First-principles data

Li1 N1 O1 Ti1 in Pmmn by DFT-r2SCAN => magnetic moment per atom 0.00 Bohr magnetons per atom
SnI2Cl6 in I4/m by optB86b-vdW => magnetic moment per atom 0.00 Bohr magnetons per atom
W4ReP5 in P-6m2 by DFT-r2SCAN => magnetic moment per atom 0.00 Bohr magnetons per atom
KAlTiO4 in I-4 by DFT-r2SCAN => magnetic moment per atom 0.00 Bohr magnetons per atom
Cu4 K3 S4 in C2/m by r²SCAN+rVV10 => magnetic moment per atom 0.00 Bohr magnetons per atom
CoAsS in Pca21 by DFT-r2SCAN => magnetic moment per atom 0.00 Bohr magnetons per atom
ThSnPo in I4/mmm by r²SCAN+rVV10 => magnetic moment per atom 0.00 Bohr magnetons per atom
Ca2 Hg1 N1 in Cmcm by r²SCAN+rVV10 => magnetic moment per atom 0.00 Bohr magnetons per atom
phenakite-type lithium tetrafluoroberyllate by r²SCAN+rVV10 => magnetic moment per atom 0.00 Bohr magnetons per atom
Cl1 Li4 N1 in R3̄m by DFT-r2SCAN => magnetic moment per atom 0.00 Bohr magnetons per atom
SrAuSiH in P3m1 by DFT-r2SCAN => magnetic moment per atom 0.00 Bohr magnetons per atom
Be3 Po4 Zn1 in R3m by DFT-r2SCAN => magnetic moment per atom 0.00 Bohr magnetons per atom
Na1 P5 Si2 in Cm by r²SCAN+rVV10 => magnetic moment per atom 0.00 Bohr magnetons per atom
L12 ScPt₃ in Pm3̄m by DFT-r2SCAN => magnetic moment per atom 0.00 Bohr magnetons per atom
I1 Ir1 La1 in P3̄m1 by DFT-PBE => magnetic moment per atom 0.00 Bohr magnetons per atom
Au1 In1 Li1 Mg1 in F4̄3m by DFT-r2SCAN => magnetic moment per atom 0.00 Bohr magnetons per atom
H2 Na1 Sr1 Zn2 in R3m by DFT-r2SCAN => magnetic moment per atom 0.00 Bohr magnetons per atom
As2 Hg1 in P3̄m1 by r²SCAN+D4 => magnetic moment per atom 0.00 Bohr magnetons per atom
ScMgH4 in P4/mmm by r²SCAN+rVV10 => magnetic moment per atom 0.00 Bohr magnetons per atom
AgZn2GaSe4 in I-42m by DFT-r2SCAN => magnetic moment per atom 0.00 Bohr magnetons per atom
LaAgMo₂O₈ (silver lanthanum molybdate) in I4̄ by DFT-r2SCAN => magnetic moment per atom 0.00 Bohr magnetons per atom
Al1 Nb3 Zr2 in R3̄m by DFT-PBEsol => magnetic moment per atom 0.00 Bohr magnetons per atom
As3 Cd4 Rb1 in P4/mmm by DFT-r2SCAN => magnetic moment per atom 0.00 Bohr magnetons per atom
Sb2 Zn1 in P4₂/mnm by r²SCAN+rVV10 => magnetic moment per atom 0.00 Bohr magnetons per atom